With DFT-r2SCAN, we obtain for Cd3SSe2 (C2/m) a computed electronic band gap of 0.3 eV.

Calculations on PtNiCuAl3 (P4mm) with DFT-r2SCAN yield a computed electronic band gap of 0.0 eV.

With DFT-r2SCAN, we obtain for TiAl3-type Pt<sub>3</sub>V (+3% biaxial strain in the (100) plane) a computed electronic band gap of 0.0 eV.

With DFT-HSE06, we obtain for AgPS<sub>4</sub>Sn (Imma) a computed electronic band gap of 0.6 eV.

With GW (G0W0@HSE06), we obtain for ClLi<sub>2</sub>O<sub>6</sub>Sc (R-3) a computed electronic band gap of 4.8 eV.

With DFT-r2SCAN, we obtain for Mn<sub>4</sub>NbPb (F-43m) a computed electronic band gap of 0.0 eV.

Calculations on Ga2O3 (Pbcn) (+1% biaxial strain in the (010) plane) with DFT-HSE06 yield a computed electronic band gap of 4.2 eV. Experiment gives unstrained Ga2O3 (phase not stated) a band gap of 4.6 eV (probably optical gap).

Calculations on Cu<sub>2</sub>MgSeSiTe<sub>3</sub> (Cm) with DFT-HSE06 yield a computed electronic band gap of 1.7 eV.